{"formula": "Si(001)-(2×1) with its outermost layer of Ge, otherwise H-terminated", "case": "those unreacted Ge-H bonds that were held in place (14 per cell) around the step SiH2* → Si* + H2(g) (bridging the two atoms of one dimer (Ge and Ge)), simulation cell of 2.4 nm²", "xc": "finite-field PBEsol", "remark": "not checked against measurements; the product may have lower forms; each bond is taken as a local mode", "post-reaction IR intensity summed over their stretching modes, with the field perpendicular to the surface [km/mol]": 229}
{"formula": "a-SiO2 terminated by OH at an areal density of 4.1 nm⁻²", "case": "those unreacted O-H bonds that were held in place (1 per cell) around the step O-H* + SiMe3Cl → O-SiMe3* + HCl, simulation cell of 1.5 nm²", "xc": "finite-field PBEsol", "remark": "not checked against measurements; one small patch, and a learned potential made the glass; the product may have lower forms; each bond is taken as a local mode", "post-reaction IR intensity summed over their stretching modes, with the field perpendicular to the surface [km/mol]": 5}